With r2SCAN+rVV10, we obtain for rubidium lithium neptunium sulfide (Rb2LiNp2S6) (C2/m) an n-type DOS effective mass of 5.7 m_e, a conduction band effective density of states Nc at 300 K of 3.4e+20 cm⁻³, a splitting between the lowest CB and the next like-spin CB of 0.11 eV, a hole eff. mass of 3.5 m_e, a hole density-of-states effective mass of 5.0 m_e and an effective density of states in the valence band at 300 K of 2.8e+20 cm⁻³. Calculations on potassium barium yttrium bromide (KBaYBr6) (P-31c) with r2SCAN+rVV10 shifted to the HSE06 gap yield an energy at which direct absorption first reaches 1 per micrometre of 5.64 eV, a theoretical absorption onset relative to the band gap of 0.15 eV, an energy at which direct absorption first reaches 10 per micrometre of 5.70 eV, a coefficient of direct absorption for 589 nm light of 0.00 per μm and an ideal PCE at 0.5 μm absorber thickness (direct transitions only) of 0.0 %. With r2SCAN+U+rVV10, we obtain for Br2Cl6Tl3W (P-1) a magnetisation μ0M of 0.032 T. With DFT-r2SCAN, we obtain for potassium sodium technetium oxide (KNa3TcO5) (C2/m) a magnetic moment per atom of 0.00 μB per atom. Calculations on the Pd-Bi compound Pd5Bi4 (C2/m) with DFT-r2SCAN yield a CIE 1976 lightness of 83, a CIELAB a* (+ red, − green) of -1, a CIELAB yellow-blue coordinate b* of 3 and a C* of 3. With r2SCAN+rVV10, we obtain for CsTlSiTe3 (C2/m) a silicon electric field gradient (Vzz) of 1.81 ×10²¹ V/m² and an electric field gradient asymmetry η at the silicon nucleus of 0.88. With DFT-r2SCAN, we obtain for SrPd2Au10 (Fmmm) a strontium electric field gradient (Vzz) of -1.79 ×10²¹ V/m², an electric field gradient asymmetry η at the strontium nucleus of 0.73, a magnitude of e²qQ/h at the Sr site of 13.2 MHz, a position of the highest-frequency peak in the strontium NQR spectrum of 2.10 MHz, a palladium electric field gradient (Vzz) of -5.55 ×10²¹ V/m² and an electric field gradient asymmetry η at the palladium nucleus of 0.56. With DFT-r2SCAN, we obtain for the Cr-Ni compound Cr3Ni5 (Cmmm) a ΔEf of 0.03 eV atom⁻¹. Calculations on plutonium tin iodide (PuSn2I6) (C2/m) with r2SCAN+rVV10 yield a number of electrons in occupied 5p states per I atom of 5.2 and an occupied I 5p band centre relative to EF of -4.50 eV. Calculations on lithium chromium zirconium sulfide (Li3Cr2ZrS6) (C2/m) with DFT-r2SCAN yield a ⟨q_Bader⟩(Li) of 0.90 e, a ⟨q_Bader⟩(Cr) of 1.35 e, a ⟨q_Bader⟩(Zr) of 2.19 e and a ⟨q_Bader⟩(S) of -1.27 e. With DFT-r2SCAN, we obtain for the Ba-Au-Sn compound BaAuSn2 (Cmcm) a PDOS(EF) of barium 5d orbitals per eV per atom of Ba of 0.35, a PDOS(EF) of gold 5d orbitals per eV per atom of Au of 0.10, a PDOS(EF) of tin 5s orbitals per eV per atom of Sn of 0.046 and a PDOS(EF) of tin 5p orbitals per eV per atom of Sn of 0.37. Calculations on the Ti-Mn-Rh compound TiMn2Rh3 (P4/mmm) with DFT-r2SCAN yield a minimum titanium–rhodium bond distance d_min of 2.62 Å and a minimum manganese–rhodium bond distance d_min of 2.63 Å. With DFT-r2SCAN, we obtain for the Sr-Ga-Sn compound Sr2Ga2Sn3 (C2/m) a magnitude of e²qQ/h at the Ga site of 18.6 MHz and a position of the highest-frequency peak in the gallium NQR spectrum of 9.33 MHz. Calculations on the Sr-Sn compound SrSn (Cmcm) with DFT-r2SCAN yield a DOS(EF) of 0.38 per eV per atom. Calculations on the Hf-Pt-Cu-Al compound HfPtCuAl (F-43m) with DFT-r2SCAN yield a reflectivity (450 nm) of 39 %, a reflectivity (550 nm) of 41 %, a reflectivity (633 nm) of 56 % and a reflectivity (650 nm) of 58 %. Calculations on Np2NCl3 (C2/m) with r2SCAN+U yield a number of electrons in occupied 6d states per Np atom of 1.4, a band center ε_6d − E_VBM of occupied Np states of -3.93 eV, a number of electrons in occupied 5f states per Np atom of 4.1, a band center ε_5f − E_VBM of occupied Np states of -0.78 eV, a number of electrons in occupied 2p states per N atom of 3.9 and a band center ε_2p − E_VBM of occupied N states of -2.73 eV. Calculations on calcium silver nitride (Ca5Ag2N2) (C2/m) with r2SCAN+rVV10 yield a bare plasma frequency ωpl of 2.00 eV, a root-mean-square Fermi velocity of 3.87 ×10⁵ m/s, a ρ·λ of 52.4 ×10⁻¹⁶ Ω m², a minimum plasma frequency of 1.65 eV, a maximum Drude plasma frequency of 2.39 eV and an electrical resistivity times electron mean free path (ρ·λ) for transport along the best axis of 43.1 ×10⁻¹⁶ Ω m². With r2SCAN+rVV10, we obtain for C12H30IKN6O6 (R-3) an average Bader volume per K atom of 19.4 Å³, an average Bader volume per C atom of 6.1 Å³, an average Bader volume per O atom of 15.2 Å³, an average Bader volume per N atom of 14.4 Å³, an average Bader volume per H atom of 5.0 Å³ and an average Bader volume per I atom of 56.3 Å³. Calculations on yttrium actinium bismuth oxide (YAcBi2O6) (R3) with DFT-r2SCAN yield an electron effective mass in the ab plane of 1.2 m_e and an electron effective mass along c of 0.79 m_e. With r2SCAN+U+rVV10, we obtain for cesium lithium manganese bromide (Cs2LiMnBr5) (Cmc21) a ⟨μ_spin(Mn)⟩ including induced moments of 5 μB. Calculations on YMg4Pd5 (P4/mmm) with DFT-r2SCAN yield a reflectivity (450 nm) of 53 %, a reflectivity (550 nm) of 64 %, a reflectivity (633 nm) of 67 % and a reflectivity (650 nm) of 69 %. With r2SCAN+rVV10, we obtain for C2H8Mn2N2Se2 (Pbca) a magnitude of e²qQ/h at the Mn site of 14.1 MHz, a position of the highest-frequency peak in the manganese NQR spectrum of 4.06 MHz, a carbon electric field gradient (Vzz) of 2.53 ×10²¹ V/m², an electric field gradient asymmetry η at the carbon nucleus of 0.33, a selenium electric field gradient (Vzz) of 1.97 ×10²¹ V/m² and an electric field gradient asymmetry η at the selenium nucleus of 0.80. With r2SCAN+U, we obtain for Cr2V2OF6 (Fd-3m) a magnetisation μ0M of 0.98 T. With DFT-r2SCAN, we obtain for the Sc-Pd-Al compound Sc3Pd4Al2 (P-3m1) a 400–700 nm absorption cross section per volume of a sphere in water in the small-particle limit of 22 μm²/μm³ and a 700–1350 nm absorption cross section per volume of a sphere in water in the small-particle limit of 5.7 μm²/μm³. With r2SCAN+rVV10 shifted to the HSE06 gap, we obtain for sodium gold neptunium selenide (NaAuNpSe3) (Cmcm) a theoretical absorption onset relative to the band gap of 0.47 eV, an energy at which direct absorption first reaches 10 per micrometre of 1.95 eV, a coefficient of direct absorption for 589 nm light of 13 per μm and an ideal PCE at 0.5 μm absorber thickness (direct transitions only) of 19.8 %. With DFT-r2SCAN, we obtain for MnFe3Co4 (Im-3m) a wavelength at the reflectance minimum of 530 nm and a reflectance at the dip of 51 %. Calculations on Cs3F5OV (I4mm) with DFT-HSE06 yield a maximum absolute site-projected moment within V spheres of 0.74 μB. Calculations on gold indium gallium antimonide (Au3InGaSb) (P21/m) with DFT-r2SCAN yield a PDOS(EF) of antimony 5p orbitals per eV per atom of Sb of 0.57. With r2SCAN shifted to the HSE06 gap, we obtain for praseodymium promethium vanadium oxide (PrPmV2O8) (I-4m2) a refractive index extrapolated to infinite wavelength of 2.00, an optical permittivity ε_opt of 4.01, a refractive index n (λ = 589 nm) of 2.05, a birefringence in the long-wavelength limit of 0.162, an optical anisotropy Δn (589 nm) of 0.176 and a νd of 29. Calculations on the La-Rh-Ga compound LaRhGa11 (C2/m) with DFT-r2SCAN yield a reflectivity (450 nm) of 72 %, a reflectivity (550 nm) of 70 %, a reflectivity (633 nm) of 73 % and a reflectivity (650 nm) of 74 %. With DFT-r2SCAN, we obtain for the Sr-Pd-Al compound Sr3Pd2Al4 (C2/m) a number of electrons in occupied 4d states per Pd atom of 9.5, an occupied Pd 4d band centre relative to EF of -3.40 eV, a number of electrons in occupied 3p states per Al atom of 2.5 and an occupied Al 3p band centre relative to EF of -1.93 eV. Calculations on the 119Sn Mössbauer spectrum of Ba2PSb2Sn2 (C2/m) with r2SCAN+rVV10 yield an isomer shift (IS) at the Sn site relative to CaSnO3 or SnO2 of 2.44 mm/s, a tin quadrupole splitting Δ of -0.40 mm/s, a tin electric field gradient (Vzz) of 4.66 ×10²¹ V/m² and an electric field gradient asymmetry η at the tin nucleus of 0.39.